Calculated properties

| formula | symmetry | system | functional | remark | result |
|---|---|---|---|---|---|
| baddeleyite-type HfO2 | - | point defect O_i, charge +1, spin 1/2, about C1 symmetry, nucleus: O with 1 O at 1.38 Å and 3 Hf at 2.17 to 2.77 Å, part of the defect and with the most spin | hybrid DFT (HSE06) | the sign means little, as η is near 1 | quadrupolar coupling constant χ of oxygen-17 14.7 MHz; EFG asymmetry (V_xx − V_yy)/V_zz 0.97 |
| alpha-quartz SiO2 | P3221 | Ge on Si's site next to Ge on Si's site, charge -1, spin 1/2, about C1 symmetry, nucleus: O with 1 Si at 1.60 Å and 1 Ge at 1.75 Å, 3.31 Å from the atom with the most spin | r2SCAN on HSE06 geometries | this charge is never the stable one | quadrupolar coupling constant χ of oxygen-17 -6.37 MHz; spin density integrated over the atom's Voronoi cell 0.034 electrons |
| alpha-Al2O3 | R-3c | interstitial Al, charge -2, spin 1/2, about C3 symmetry, nucleus: O with 4 Al at 1.83 to 2.00 Å, 2.75 Å from the atom with the most spin, mean of 3 alike | r2SCAN on HSE06 geometries | the state is in doubt | quadrupolar coupling constant χ of oxygen-17 3.09 MHz; spin density integrated over the atom's Voronoi cell 0.003 electrons |